At the r2SCAN level, an O atom (bonded to 3 In and 1 Zn; 2.78 Å from the defect) at an O vacancy holding one H (charge +1; as H on metal; the missing O was bonded to 2 Ga and 1 Zn; nearest metals Ga at 1.7 Å, Zn at 2.1 Å, Ga at 2.8 Å, Zn at 2.9 Å and In at 3.4 Å) in a-In–Ga–Zn–O with cation ratio In:Ga:Zn = 2:1:2 (remark: not checked against measurements; a learned potential made the glass; includes a lasting rearrangement of the glass; without the cell's charged background, about 0.2 eV higher per unit of positive charge; with the core hole its sign may differ) shows an initial-state O 1s core-level binding energy shift relative to the O average in the defect-free film of 0.10 eV and an initial-state oxygen 1s core-electron binding energy minus that of the same atom without the defect of 0.24 eV.

According to r2SCAN, an O atom (neighbours Zn at 1.91 Å (which has 3 O), In at 2.11 Å (6 O), Zn at 2.13 Å (4 O), Zn at 2.18 Å (4 O); 2.73 Å from the defect) at an O vacancy (charge +2; the missing O was bonded to 4 Zn; nearest metals Zn at 1.5 Å, Zn at 1.9 Å, Zn at 2.8 Å, Zn at 2.9 Å and Zn at 3.0 Å) in amorphous In-Zn oxide (In:Zn = 1:3) (remark: not checked against measurements; a learned potential made the glass; includes a lasting rearrangement of the glass; without the cell's charged background, about 0.2 eV higher per unit of positive charge; with the core hole its sign may differ) has an initial-state O 1s core-level binding energy shift relative to the O average in the defect-free film of 0.60 eV and an initial-state oxygen 1s core-electron binding energy minus that of the same atom without the defect of 0.75 eV.